First-principles data

Q: What does r2SCAN give for Hf₂ZnGa₃ in Cmmm?
A: The formation energy from the elements is -0.47 eV atom⁻¹.

Task: estimate the r2SCAN result for Ti₂CrIr₂AuAl₂ in P4̄m2.
Answer: C_abs/V of a small sphere in water (400–700 nm) 11 μm²/μm³ and C_abs/V of a small sphere in water (700–1350 nm) 5.4 μm²/μm³